Computed values

FrGdZnTe3 in Cmcm, No. 63
functional: r²SCAN+rVV10
volume: 36.8 Å³ per atom

Rb2Al2Si3S10 in Fdd2, No. 43
functional: r²SCAN+rVV10
volume: 25.5 Å³ per atom